Formula  System  Functional  Remark  C_Q(¹⁷O) [MHz]
amorphous InGaZnO₄ cooled from the melt at 3 K/ps  O atom (bonded to 1 In and 2 Zn; 3.83 Å from the defect) at interstitial H (charge -1; as a hydroxyl; nearest metals In at 2.5 Å, Zn at 2.6 Å, In at 2.6 Å, Ga at 2.8 Å and Zn at 2.8 Å)  LAK on r²SCAN geometries  such values missed their lab check; a learned potential made the glass; it may ionize in a larger cell; metals trap two of the electrons, and in HSE06 such forms are almost never as stable as charge +1  3.85